[DD-PBE0 on HSE06 geometries] wurtzite ZnO (space group P63mc), N on O's site next to Na on Zn's site, charge +2, spin 1, about C1 symmetry, nucleus: Zn with 3 O at 1.92 to 1.94 Å and 1 N at 2.10 Å, 2.1 Å from the atom with the most spin (remark: the isotropic part lacks core polarization): a_iso(⁶⁷Zn) = 4.76 MHz, axial hyperfine parameter b(⁶⁷Zn) (where A∥ = a + 2b) = 3.60 MHz